DFT results

Calculations on the reaction O-H* + MoCl5 → O-MoCl4* + HCl on hydroxylated α-cristobalite SiO2(101) (4.9 single silanols/nm²) (supercell area of 1.63 nm²) with rev-vdW-DF2//r2SCAN+rVV10 (remark: r2SCAN+rVV10 missed its lab check on barriers; a lower path may exist; a proton moves first, over the path's highest saddle) yield a transition-state energy (relative to the separated reactants, after a proton's move) of -0.82 eV and a transition-state energy of a proton's move on adsorption (relative to the separated reactants) of -0.26 eV.
Calculations on the reaction WCl4* + H2 → WHCl3* + HCl on TiN(111), with a full layer of O in the places of the next N, and H on one O in three, carrying the product of O-H* + WCl5 → O-WCl4* + HCl (0.93 nm² cell) with rev-vdW-DF2//r2SCAN+rVV10 (remark: not checked against measurements; a lower path may exist; the precursor's own reaction is doubtful) yield an activation barrier (from the adsorbed state) of 1.02 eV and a transition-state energy (relative to the separated reactants) of 1.09 eV.
Calculations on MoCl5 adsorbed on amorphous HfO2 with 6.7 F per nm² (1.19 nm² cell) with r2SCAN+rVV10 (remark: not checked against measurements; one patch of a glass that a learned potential made; the slab has a lower form) yield a molecular adsorption energy (negative if bound) of -1.77 eV.
With transition-state theory on rev-vdW-DF2//r2SCAN+rVV10, we obtain for the reaction [C5H4N]* + Ru(chd)(CO)3 → [C5H4N]Ru(chd)(CO)2* + CO (Ru(chd)(CO)3 = tricarbonyl(1,3-cyclohexadiene)ruthenium) at a full inhibitor layer of pyridine (bound by pyridine → C5H4N* + ½ H2; 4.7 per nm²), less one molecule per cell, on clean Cu(111) (1.48 nm² slab cell, gas phase at 10 Pa) (remark: not checked against measurements; from a constrained structure, not a true saddle; the final products' energy is unknown; with estimated vibrations) a log10 of the net rate per site in s⁻¹, ignoring competing reactions (150 °C) of -34.1, a log10 of the net rate per site in s⁻¹, ignoring competing reactions (250 °C) of -27.6 and a log10 of the net rate per site in s⁻¹, ignoring competing reactions (350 °C) of -23.2.
Calculations on the reaction TaCl5 → TaCl4* + Cl* at a full inhibitor layer of butanethiol (bound by BuSH → C4H9S* + ½ H2; 5.7 per nm²) on clean Ru(0001) (1.57 nm² slab cell, gas phase at 10 Pa) with transition-state theory on r2SCAN+rVV10 (remark: not checked against measurements; an unconfirmed saddle; the inhibitors move aside, over an unknown barrier; with estimated vibrations) yield a log10 of the prefactor of the reaction from the adsorbed state in s⁻¹ (400 °C) of 11.9 and a log10 of the rate constant of the reaction from the adsorbed state in s⁻¹ (400 °C) of 0.2.
Calculations on the reaction N-[C6H12BO2]* + Ru(EtCp)2 → N-Ru(EtCp)* + [C6H12BO2]EtCp (Ru(EtCp)2 = bis(ethylcyclopentadienyl)ruthenium) at a full inhibitor layer of pinacolborane (bound by HBpin + H* → BC6H12O2* + H2; 1.7 per nm²) on amorphous Si3N4 with 4.3×10¹⁴ cm⁻² NH2 and 4.3×10¹⁴ cm⁻² NH (1.16 nm² slab cell, gas phase at 10 Pa) with transition-state theory on rev-vdW-DF2//r2SCAN+rVV10 (remark: not checked against measurements; from a constrained structure, not a true saddle; its edge-sharing tetrahedra may be unusually reactive; one patch of a glass that a learned potential made; the final products' energy is unknown; the slab has a lower form; with estimated vibrations) yield a log10 of the net rate per site in s⁻¹, ignoring competing reactions (150 °C) of -67.5, a log10 of the net rate per site in s⁻¹, ignoring competing reactions (250 °C) of -54.9 and a log10 of the net rate per site in s⁻¹, ignoring competing reactions (350 °C) of -46.3.
Calculations on the reaction O-[C3H9Si]* + HfCl4 → O-HfCl3* + [C3H9Si]Cl at a full inhibitor layer of (dimethylamino)trimethylsilane (bound by SiMe3(NMe2) + H* → SiC3H9* + C2H7N; 3.4 per nm²) on OH/H-terminated Si(100)-(2×1) (one of each per dimer, all OH on the same side of the dimer row) (1.18 nm² slab cell, gas phase at 10 Pa) with transition-state theory on ωB97M-V//r2SCAN+rVV10 (remark: not checked against measurements; from a constrained structure, not a true saddle; with estimated vibrations) yield a Arrhenius activation energy of the reaction from the adsorbed state (250 °C) of 3.01 eV, a log10 of the rate constant of the reaction from the adsorbed state in s⁻¹ (250 °C) of -17.5 and a log10 of the reaction probability per collision (250 °C) of -31.7.
Calculations on the reaction Hf(NMe2)4 → C8H23HfN4* + H* (by C-H scission; Hf(NMe2)4 = tetrakis(dimethylamido)hafnium) at a full inhibitor layer of pinacolborane (bound by HBpin → BC6H12O2* + ½ H2; 2.7 per nm²) on clean W(110) (supercell area of 1.48 nm²) with r2SCAN+rVV10 yield a reacting C-H distance at the transition state of 1.85 Å, a reacting H-W distance at the transition state of 1.96 Å and a reacting C-W distance at the transition state of 3.18 Å.
Calculations on MoCl5 adsorbed on a full inhibitor layer of butylphosphonic acid (bound by BuPO3H2 → PC4H10O3* + ½ H2; 4.8 per nm²), less one molecule per cell, on clean Pt(111) (supercell area of 1.67 nm²) with rev-vdW-DF2//r2SCAN+rVV10 (remark: not checked against measurements; the reference layer relaxed to a lower form) yield a molecular adsorption energy (negative if bound) of -1.32 eV.
Calculations on the reaction MoCl5 → MoCl4* + Cl* at a full inhibitor layer of (dimethylamino)dimethyl(octyl)silane (bound by SiMe2(nOct)(NMe2) → SiC12H28N* + ½ H2; 2.6 per nm²) on bare Mo(110) (1.54 nm² cell, gas at 10 Pa) with transition-state theory on r2SCAN+rVV10 (remark: not checked against measurements; a product has no bond to the surface, and might desorb; each molecule is taken to wait as the bound ion; from a constrained structure, not a true saddle; with estimated vibrations) yield a log10 of the reverse rate constant in s⁻¹ (400 °C) of -0.5.